Simulation summary

The Ge vacancy complexed with a substitutional F impurity at the O site (V_Ge–F_O) in quartz-type germanium dioxide (charge 0, spin 1/2, about C1 symmetry, nucleus: Ge with 4 O at 1.74 to 1.77 Å, 1.77 Å from the atom with the most spin) was studied in r2SCAN on HSE06 geometries (remark: the isotropic part lacks core polarization), where its isotropic ⁷³Ge hyperfine coupling a equals 26.1 MHz and its axial ⁷³Ge hyperfine coupling b (A∥ = a + 2b) equals -0.59 MHz.

Within r2SCAN on HSE06 geometries, Al on Ge's site next to S on Ge's site in diamond-cubic Ge (Fd-3m) (at the measured lattice, charge 0, spin 1/2, about C3v symmetry, nucleus: Ge with 4 Ge at 2.45 Å, 3.92 Å from the atom with the most spin, mean of 6 alike) (remark: the cell is far too small for this state; sensitive to the k-mesh; rough, as it's sensitive to the k-mesh; the isotropic part lacks core polarization) is found to have an isotropic ⁷³Ge hyperfine coupling a of -19.1 MHz and an axial ⁷³Ge hyperfine coupling b (A∥ = a + 2b) of -0.56 MHz.

Within r2SCAN on HSE06 geometries, a substitutional Hg impurity at the Si site (Hg_Si) in zinc-blende Si0.5Ge0.5 (an ordered alloy, charge 0, spin 1, about C3v symmetry, nucleus: Ge with 3 Si at 2.37 Å and 1 Hg at 2.49 Å, 4.23 Å from the atom with the most spin) (remark: the ground state is unsure; the isotropic part lacks core polarization) is found to have an isotropic ⁷³Ge hyperfine coupling a of 4.80 MHz and an axial ⁷³Ge hyperfine coupling b (A∥ = a + 2b) of 0.52 MHz.